When the gas-phase dissociation InMe(OSiH3) → InMe + SiH3O is calculated with B2GP-PLYP-D3(BJ)//ωB97X-D3(BJ) (remark: not checked against measurements), the BDE at 0 K is 2.82 eV. When a silicon dangling bond back-bonded to three silicon atoms near the interface of SiO2 with Si(001) (model #3) (0.8 Å into the Si from interface 2, total charge 0, reaction: Si• + H2 → Si-H + H) is calculated with HISS (remark: one path at one site in one model; the same calculation in HSE06 missed its lab check), the barrier for the forward reaction is 1.05 eV. When an O atom (bonded to 3 In and 1 Ga at 2.02 to 2.13 Å) in a-InGaO (In:Ga = 3:1) (defect-free quenched configuration #1) is calculated with r²SCAN (remark: such values missed their lab check; a learned potential made the glass), the nuclear quadrupole coupling constant C_Q of ¹⁷O is 0.43 MHz and the η (EFG) is 0.83. When thermal RuAl ALD with the RuF5–Al(N(CH3)2)3–H2 pulse sequence on the Al-terminated RuAl(100) starting surface (doses: 10 Pa for 2 s then 100 Pa for 10 s then 100 Pa for 10 s, with 5 s purges) is calculated with a mean-field microkinetic model on RPBE//rev-vdW-DF2 (worse than guessing on published processes) (remark: this model missed its lab check; saturation is unsure, as dense layers rebuild the surface; no growth of RuAl, with solid AlF3 favoured; that may be false, as this functional puts deposition too far uphill), the net areal density of Al atoms added per cycle at 100 °C is 0.00 atoms/nm² and the net areal density of Ru atoms added per cycle at 100 °C is 0.00 atoms/nm². When antisite mixing between the sublattices of YAl2 [#227] (long-range order parameter S = 0.76, with 1 fully ordered and 0 fully disordered) is calculated with GGA-PBEsol, the d_min(Y–Y) is 2.79 Å, the shortest Y–Al distance is 2.79 Å and the d_min(Al–Al) is 2.53 Å. We ran LAK on r2SCAN+rVV10 geometries on 2H-WSe2:V (P63/mmc, [V] = 5.0×10²⁰ cm⁻³, 3.12% of W sites) (bulk layered material, ordered neutral dopants, lattice constants fixed at pristine r2SCAN+rVV10 values, SOC neglected) (remark: not checked against measurements; the sampled k-points may miss some valleys) and found that its penetration of the Fermi level into the valence band of the impurity-free host with as many holes in a uniform negative background is 0.265 eV. When the gas-phase dissociative electron attachment e⁻ + GeH3Me → GeH3⁻ + CH3 is calculated with ωB97M-V//ωB97X-D3(BJ) (remark: not checked against measurements), the thermodynamic threshold (T = 0 K) is 1.68 eV. We ran LDA + Landauer transport on Co at the Σ5 (310)[001] symmetric tilt grain boundary in fcc Rh (substituting for Rh, 4.38 solute atoms per nm²) (remark: the same calculation in r2SCAN missed its lab check on pure metals' clean boundaries; the solute changed the boundary's structure; the functionals differ widely on the added resistance; what a magnetic solute adds depends strongly on the functional; may not be converged) and found that its impurity-induced excess boundary resistance (resistance × area) is -0.048 fΩ m², its area-normalized resistance is 0.494 fΩ m², its average electron reflection coefficient is 53.8 % and its Landauer G/A is 1.089 ×10¹⁵ S/m². We ran RPBE//rev-vdW-DF2 on Ti(HCl)(NH2)CpCl adsorbed on N/Ti-terminated TiN(100) (remark: the same calculation in rev-vdW-DF2 missed its lab check; close to its periodic image, so may depend on the cell's size; some starts fell apart, so it may be short-lived) and found that its E_form (ref. Ti(s), CH4(g), HCl(g), NH3(g), H2(g)) is 4.76 eV. When an O atom (neighbours Zn at 1.87 Å (which has 4 O), Zn at 1.87 Å (3 O), In at 2.05 Å (5 O); 2.54 Å from the defect) at an O vacancy (charge +2; the missing O was bonded to 1 In, 1 Ga and 1 Zn; nearest metals In at 2.1 Å, Zn at 2.2 Å, Ga at 2.4 Å, Zn at 2.9 Å and Zn at 3.0 Å) in InGaZnO4 in the amorphous phase (convolved with a 1 eV broadening function, energies calibrated on the observed peak of ZnO) is calculated with r2SCAN with a full core hole (remark: not checked against measurements; a learned potential made the glass), the O K-edge XAS peak cross-section (1st of 3 peaks) is 0.95 Mb, the oxygen K-edge photoabsorption cross section at peak 2 of 3 is 0.53 Mb and the oxygen K-edge X-ray absorption cross section at peak 3 of 3 is 0.44 Mb. We ran HSE on Sb adatom on freestanding monolayer 1T-PtSe2 (remark: such values missed their lab check) and found that its (+/0) defect level above the top of the valence band is 0.44 eV, its (+/0) defect level below the bottom of the conduction band is 1.54 eV, its Fermi-level position of the +1/0 charge-state transition, with the vacuum level as zero is -5.69 eV, its (0/-) defect level above the top of the valence band is 0.97 eV, its (0/-) defect level below the bottom of the conduction band is 1.01 eV and its Fermi-level position of the 0/-1 charge-state transition, with the vacuum level as zero is -5.16 eV. When a defect pair of H at an interstitial site and H at an interstitial site (H_i–H_i) in rocksalt magnesium monoxide (charge 0, C3v symmetry, atom: the other of the defect's two H, with 1 H and 3 Mg as neighbours) is calculated with r²SCAN (remark: the structure may be metastable in r2SCAN; the structure changed as it relaxed), the largest principal self-force constant with all other atoms frozen is 16.9 eV/Å², the on-site IFC (intermediate axis, other atoms fixed) is 8.51 eV/Å², the smallest eigenvalue of the on-site force-constant matrix with all other atoms held fixed is 8.46 eV/Å² and the decrease in harmonic zero-point energy on replacing hydrogen with deuterium is 84 meV. We ran ωB97M-V//ωB97X-D3(BJ) on the gas-phase dissociation Cr(acac)2⁻ → Cr(acac) + acac⁻ (acac: acetylacetonato) (remark: not checked against measurements; spin-contaminated) and found that its ΔE_diss(0 K) is 2.76 eV. We ran ωB97M-V//ωB97X-D3(BJ) on the gas-phase dissociative electron attachment e⁻ + SnCl(OEt) → SnCl⁻ + OEt (remark: not checked against measurements; a structure keeps a stray imaginary mode) and found that its thermodynamic threshold (T = 0 K) is 2.07 eV. We ran r2SCAN+rVV10 on a surface Si atom (bonded to 3 Si, and to C of the adsorbate; 1.4 Å below the adsorbate-free surface's top heavy atom) beside reacted AlMe2Cl (split into CH3AlClF (with F from the slab, on F) and CH3 (on Si)) on Si(100)-(2×1), with one F on each dimer atom (coverage 0.85 per nm²) (remark: other products may be lower) and found that its length of the shortest silicon–silicon bond is 2.35 Å, its largest bond length d(Si–Si) is 2.41 Å and its length of the Si-C bond to the adsorbed species is 1.88 Å. We ran LAK + Landauer transport on H at the (11-22)[1-100] symmetric tilt grain boundary in hcp Ru (interstitial, 1.06 solute atoms per nm²) (remark: the same calculation in r2SCAN missed its lab check on pure metals' clean boundaries; may not be converged) and found that its impurity-induced excess boundary resistance (resistance × area) is 0.001 fΩ m², its area-normalized resistance is 0.395 fΩ m², its average electron reflection coefficient is 40.0 % and its Landauer G/A is 1.012 ×10¹⁵ S/m². We ran transition-state theory on HSE06-D3(BJ)//r2SCAN+rVV10 with a ωB97M-V cluster correction on the etch step (*N)2(*NH)Si(OH) + HF(g) → (*N)(*NH)SiF(OH) + *NH (HF breaking the Si-N back bond (to *N)) on β-Si3N4(0001) slab capped with 6.0 OH/nm² and 6.0 NH/nm² (in-plane cell area of 1.50 nm²) (remark: r2SCAN+rVV10 missed its lab check on barriers; the surface is metastable, as it has a lower form) and found that its common logarithm of the rate in s⁻¹ per empty site for crossing the barrier from the gas at 1 Torr and 25 °C is -12.2, its common logarithm of the rate in s⁻¹ per empty site for crossing the barrier from the gas at 1 Torr and 250 °C is -6.1, its common logarithm of the rate in s⁻¹ per empty site for crossing the barrier from the gas at 1 Torr and 600 °C is -2.7, its base-10 logarithm of the first-order rate constant in s⁻¹ for reaction of the adsorbed reactant at 25 °C is -9.4, its base-10 logarithm of the first-order rate constant in s⁻¹ for reaction of the adsorbed reactant at 250 °C is -0.2 and its base-10 logarithm of the first-order rate constant in s⁻¹ for reaction of the adsorbed reactant at 600 °C is 4.6. We ran CCSD(T)//ωB97X-D3(BJ) on gaseous NMe2 (name: dimethylaminyl radical) and found that its adiabatic EA is 0.51 eV. When the gas-phase reaction SiMe3(NEtMe) → SiMe3 + NEtMe is calculated with PBE0-D3(BJ) (remark: not checked against measurements), the enthalpy of bond dissociation at 298 K is 371.4 kJ/mol and the ΔS(298 K, 1 bar) for the reaction is 190 J/(mol K). We ran RPBE//rev-vdW-DF2 on MoO(NH)(OH)Cl(ads) on β-Mo2N(001) (Mo/N-term.) (remark: the same calculation in rev-vdW-DF2 missed its lab check) and found that its E_form (ref. Mo(s), HCl(g), NH3(g), H2O(g), H2(g)) is -3.10 eV. We ran ωB97M-V//ωB97X-D3(BJ) on the gas-phase reaction S3⁻ → S2 + S⁻ (parent molecule: trisulfur) (remark: not checked against measurements) and found that its ΔE_diss(0 K) is 2.90 eV. When oxygen-deficient Al-doped rutile TiO2 (2 Ti-site Al and 1 O vacancy in 16 f.u.) (lowest arrangement found, (001) film at -1% biaxial strain, space group Fmm2, the ideal rutile cell's axes a ≤ b) is calculated with r2SCAN+rVV10 (remark: not checked against measurements; the rutile cell can't hold a distortion that may lower it), the unit cell parameter a is 4.523 Å, the cell length b is 4.523 Å, the unit cell parameter c is 2.960 Å, the Vf.u. is 30.27 Å3 and the maximum angular distortion of the unit cell from 90° is 1.1 °. We ran ωB97M-V/SMD//B3LYP-D4 on HCl attack on a ZrF3-OZr(OH)3 cluster representing ZrO2 with Zr–O bond rupture in aqueous medium (explicit solvation by 3 extra waters, 1 molar etchant in preassociated form, bond from metal to entering group formed first) (remark: this method missed its lab check; the metal has fewer neighbors than in many solids, so may react far more easily than its film; the metal may hold too few waters; ωB97M-V's barriers on metals are below measured ones; forms with a further bridge, which can be much lower, were left out) and found that its gas-phase electronic contribution to ΔG‡ at 25 °C is -58.1 kJ/mol, its ΔΔG‡_solv (continuum model, 25 °C) is 124.0 kJ/mol, its zero-point energy contribution to the Gibbs free energy of activation at 25 °C is -6.4 kJ/mol, its thermal enthalpy part of the Gibbs energy barrier at 25 °C is -1.1 kJ/mol and its entropy correction (-TΔS) to the Gibbs activation energy at 25 °C is 2.4 kJ/mol. We ran r²SCAN on N on O's site in amorphous Ga-Zn oxide (Ga:Zn = 5:1) (at an O site originally bonded to Ga at 1.81 Å, Ga at 1.84 Å, Zn at 2.08 Å) (remark: a learned potential made the glass; not checked against measurements, and a related check on crystals missed; one site in one model) and found that its reaction energy ΔE for V_O (charge 0) + ½N2 → filled site (charge -1) with EF at the conduction band minimum (negative if favourable) is -0.15 eV and its reaction energy ΔE for V_O (charge +2) + ½N2 → filled site (charge -1) with EF at the conduction band minimum (negative if favourable) is -1.08 eV. When the gas-phase dissociative electron attachment e⁻ + TiF3(NMe2) → TiF3⁻ + NMe2 is calculated with PBE0-D3(BJ)//ωB97X-D3(BJ) (remark: not checked against measurements), the thermodynamic threshold (T = 0 K) is 2.19 eV. When an O atom (neighbours In at 2.12 Å (which has 4 O), In at 2.17 Å (5 O), Zn at 2.18 Å (4 O), In at 2.22 Å (5 O); 2.54 Å from the defect) at interstitial H (charge -1; as H on metal; nearest metals Zn at 1.8 Å, In at 1.8 Å, Ga at 2.3 Å, Zn at 2.6 Å and In at 3.5 Å) in amorphous In-Ga-Zn oxide (In:Ga:Zn = 3:1:2) is calculated with LAK ΔSCF on r2SCAN geometries (remark: not checked against measurements; a learned potential made the glass; usually not the lowest form at this charge; without the cell's charged background, about 0.2 eV higher per unit of positive charge), the ΔBE(O 1s) relative to the O mean in the defect-free film is -0.27 eV. When the gas-phase reaction SiH2(NMe2)2 → SiH(NMe2) + HNMe2 is calculated with PBE0-D3(BJ) (remark: not checked against measurements), the ΔH‡ (298 K), one step is 268.8 kJ/mol and the ΔS‡ (298 K, 1 bar), one step is 4 J/(mol K). When CuAu-type BiNa (after r2SCAN structural relaxation) is calculated with GGA-PBEsol (remark: without dispersion, so weakly bound layers or chains may lie too far apart; the lattice has imaginary phonons at 295 K in one or more functionals), the average Fermi velocity is 13.2 ×10⁵ m/s. We ran LDA on a parallel bilayer of GaSe-type AlTe on InSe in AbbA BccB stacking (sites lettered from the bottom, anions in capitals, strained to a common lattice) (remark: not checked against measurements) and found that its interlayer spacing d (between the facing atomic planes) is 3.096 Å, its potential step (top vacuum minus bottom vacuum) is 149.1 mV, its in-plane rigid-layer mode frequency is 14.4 cm^-1 and its rigid-layer breathing mode frequency is 25.3 cm^-1. We ran transition-state theory on r2SCAN+rVV10 on the reaction O-WF5* + NH3 → O-WF4(NH2)* + HF (co-reactant's ligand exchange; following O-H* + WF6 → O-WF5* + HF; the grafted W is bonded to one O of the surface) on hydroxylated α-cristobalite SiO2(101) with 4.9 single silanols per nm² (surface supercell of 1.63 nm²) (remark: this method missed its lab check on barriers; a higher saddle may lie on the way; a lower path may exist; the products lie above the transition state) and found that its lg(r/s⁻¹) per free surface site, gas → TS, 1 Torr, 100 °C is -4.1, its lg(r/s⁻¹) per free surface site, gas → TS, 1 Torr, 200 °C is -3.1, its lg(r/s⁻¹) per free surface site, gas → TS, 1 Torr, 300 °C is -2.4, its lg(r/s⁻¹) per free surface site, gas → TS, 1 Torr, 400 °C is -1.8, its log₁₀ of the first-order rate constant for reaction from the adsorbed state, in s⁻¹, at 100 °C is -2.2 and its log₁₀ of the first-order rate constant for reaction from the adsorbed state, in s⁻¹, at 200 °C is 1.0. When a Zn atom (bonded to 5 O; 3.84 Å from the defect) at an O vacancy holding one H (charge -1; as H on metal; the missing O was bonded to 1 In and 2 Ga; nearest metals Ga at 1.5 Å, In at 1.6 Å, Ga at 2.3 Å, Ga at 3.3 Å and Zn at 3.6 Å) in amorphous In-Ga-Zn oxide (In:Ga:Zn = 1:4:1) is calculated with r²SCAN (remark: not checked against measurements; a learned potential made the glass; metals trap two of the electrons, and in HSE06 such forms are almost never as stable as charge +1; without the cell's charged background, about 0.2 eV higher per unit of positive charge; with the core hole its sign may differ), the initial-state Zn 1s core-level shift (CLS) from the mean Zn binding energy in the defect-free film is -0.21 eV and the initial-state ΔBE(Zn 1s) vs. the same atom without the defect is 0.01 eV. When gaseous HfF(OH)3 (name: fluorotrihydroxohafnium) is calculated with binary-encounter-Bethe (BEB) theory on Hartree-Fock orbitals with an ωB97M-V threshold (remark: not checked against measurements; Hartree-Fock's electronic state may differ from DFT's), the total EI cross section (100 eV) is 9.69 Å², the total EI cross section (200 eV) is 8.53 Å², the total EI cross section (500 eV) is 5.44 Å² and the total EI cross section (1000 eV) is 3.41 Å².